With transition-state theory on ωB97M-V//r2SCAN+rVV10 (no better than guessing on published processes), we obtain for the initial uptake of SiH2Cl2 with no inhibitor on Si0.5Ge0.5(100)-(2×1), with one H on each dimer atom versus amorphous Al2O3 with 7.2 OH per nm² (p$_{precursor}$ = 10 Pa) (remark: r2SCAN+rVV10 missed its lab check on sticking probabilities; first steps on ideal surfaces, not a film's selectivity; one patch of a glass that a learned potential made; the limits are for a further step that takes 1 s or no time; the slab has a lower form; this approach missed its lab check on selectivity; uptake on Al2O3 may be too high) a low end of the range for log10 of the rate of uptake on H-capped SiGe normalised to that on Al$_{2}$O$_{3}$ at 400 °C of -15.4, a low end of the range for log10 of the rate of uptake on H-capped SiGe normalised to that on Al$_{2}$O$_{3}$ at 500 °C of -13.7, a low end of the range for log10 of the rate of uptake on H-capped SiGe normalised to that on Al$_{2}$O$_{3}$ at 600 °C of -12.3, an upper bound on the base-10 logarithm of the ratio of the uptake rate on hydrogen-passivated SiGe to that on Al$_{2}$O$_{3}$ at 400 °C of -12.7, an upper bound on the base-10 logarithm of the ratio of the uptake rate on hydrogen-passivated SiGe to that on Al$_{2}$O$_{3}$ at 500 °C of -11.4 and an upper bound on the base-10 logarithm of the ratio of the uptake rate on hydrogen-passivated SiGe to that on Al$_{2}$O$_{3}$ at 600 °C of -10.3.